DFT results

revPBE gives the point defect V_{O}⁰ (next to 1 Ga) in AlGa2O6Sc (space group Cm) (pure-element reservoirs, 30-atom supercell) (remark: doubtful: it includes the strain energy of another functional's geometry) a defect formation energy of 4.5 eV.

PBEsol predicts that an O4WZn(001) slab (space group P2/c) (film thickness 9.8 Å) has a specific surface energy of 1.1 J m⁻².